WMo3S6Se2 (space group Pm), uniaxially strained by +0.5% along [010] by r²SCAN+D3(BJ) → distance from selenium to the furthest atom in its first coordination sphere 2.528 Å, mean transverse normal strain -0.097 %
Sr3CaSe4 (space group Cmmm) by DFT-PBE → distance from selenium to the furthest atom in its first coordination sphere 3.164 Å
BiSbSeTe2 (space group Cm), -1.5% isotropic strain within the (001) plane by PBE+D3(BJ) → distance from selenium to the furthest atom in its first coordination sphere 3.091 Å, out-of-plane strain ε⊥ for the (001) orientation 1.355 %
ordered Sn0.5Ge0.5Se (space group Cmc21) by rev-vdW-DF2 → distance from selenium to the furthest atom in its first coordination sphere 3.342 Å
Sn2CSe6 (space group C222) by DFT-PBEsol → distance from selenium to the furthest atom in its first coordination sphere 2.563 Å
In2Ga2Se3Te (space group Cm), +2% isotropic strain within the (100) plane by PBE+D3(BJ) → distance from selenium to the furthest atom in its first coordination sphere 2.705 Å, out-of-plane strain ε⊥ for the (100) orientation -1.510 %
Zr5Te2Se2 (space group C2/m), -1% isotropic strain within the (100) plane by DFT (LDA) → distance from selenium to the furthest atom in its first coordination sphere 2.839 Å, out-of-plane strain ε⊥ for the (100) orientation 0.905 %
HfPtSe4 (space group C2/m), -1.5% biaxial strain in the (100) plane by r²SCAN+D3(BJ) → distance from selenium to the furthest atom in its first coordination sphere 2.653 Å, out-of-plane strain ε⊥ for the (100) orientation 1.164 %
Se2MoO9 (space group Cmmm), at a pressure of 6 GPa by DFT-PBEsol → distance from selenium to the furthest atom in its first coordination sphere 1.820 Å, volume change -4.249 %
Cd2ZnS2Se (space group Imm2), -1.6% biaxial strain in the (010) plane by DFT-PBE → distance from selenium to the furthest atom in its first coordination sphere 2.640 Å, out-of-plane strain ε⊥ for the (010) orientation 1.458 %
ordered MoSe0.25S1.75 (space group Cm), +0.75% isotropic strain within the (001) plane by PBE+D3(BJ) → distance from selenium to the furthest atom in its first coordination sphere 2.524 Å, out-of-plane strain ε⊥ for the (001) orientation -0.270 %
ordered Mo0.75W0.25Se2 (space group Pmm2), +0.75% isotropic strain within the (010) plane by PBE+D3(BJ) → distance from selenium to the furthest atom in its first coordination sphere 2.537 Å, out-of-plane strain ε⊥ for the (010) orientation -0.296 %
SnGe7SSe7 (space group Pm), +0.75% uniaxial strain along [001] by rVV10 → distance from selenium to the furthest atom in its first coordination sphere 2.841 Å
Mo2S3Se (space group P21/m), -1.2% biaxial strain in the (001) plane by r²SCAN+D3(BJ) → distance from selenium to the furthest atom in its first coordination sphere 2.514 Å, out-of-plane strain ε⊥ for the (001) orientation 0.492 %
NaCuHfSe3 (space group Pnma) by DFT-PBEsol → distance from selenium to the furthest atom in its first coordination sphere 2.977 Å
Rb2Pd3Se4 (space group Fddd) by DFT-PBEsol → distance from selenium to the furthest atom in its first coordination sphere 2.460 Å
NbW3S7Se (space group Pm), uniaxially strained by +1% along [100] by PBE+D3(BJ) → distance from selenium to the furthest atom in its first coordination sphere 2.545 Å, mean transverse normal strain -0.153 %
In6Se7 (space group P21/m), +2% uniaxial strain along [100] by DFT-r2SCAN → distance from selenium to the furthest atom in its first coordination sphere 3.155 Å, mean transverse normal strain -0.605 %
Sn2Ge2SSe2Te (space group Pm), at a pressure of 4.5 GPa by rev-vdW-DF2 → distance from selenium to the furthest atom in its first coordination sphere 2.799 Å, volume change -10.47 %
Ga6Se7 (space group P21/m), at 8 GPa by DFT-PBEsol (remark: doubtful) → distance from selenium to the furthest atom in its first coordination sphere 2.663 Å
Cu2WS2Se2 (space group Fmm2), uniaxially strained by +0.8% along [010] by PBE+D3(BJ) → distance from selenium to the furthest atom in its first coordination sphere 2.438 Å, mean transverse normal strain -0.233 %
ZrTiS2Se2 (space group Pm), +1.2% isotropic strain within the (100) plane by PBE+D3(BJ) → distance from selenium to the furthest atom in its first coordination sphere 2.686 Å, out-of-plane strain ε⊥ for the (100) orientation -0.602 %
ZnHgSeTe (space group Pmm2), +0.5% biaxial strain in the (100) plane by DFT-PBE → distance from selenium to the furthest atom in its first coordination sphere 2.734 Å, out-of-plane strain ε⊥ for the (100) orientation -0.415 %
ordered GeS0.125Se0.875 (space group Cm), uniaxially strained by -2.25% along [010] by rev-vdW-DF2 → distance from selenium to the furthest atom in its first coordination sphere 2.602 Å, mean transverse normal strain 1.080 %